Calculations on Pt substituting for Ag in Ca2AgIn (space group Fm-3m) (1 in 8) with PBEsol yield a ΔE_sub of -0.76 eV.
With PBEsol, we obtain for Nb substituting for Ti in MoSi2-type Ti2Pd (space group I4/mmm) (1 in 18) a mean density of states in a window of roughly ±0.4 eV centred on EF of 0.799 states/eV per atom.
Calculations on Sn substituting for In (next to 12 Cu, 3 Hf and 1 In) in HfCu8In3 (space group Cm) (1 in 9) with r²SCAN+SOC yield a mean density of states in a window of roughly ±0.4 eV centred on EF of 0.294 states/eV per atom.
Calculations on a neutral Ga antisite on the Al site (next to 4 Sb) in triclinic Ga4Al2AsSb5 (space group P1) (36-atom host supercell) with TM yield a computed HOMO-LUMO energy gap ΔEHL of 0.118 eV.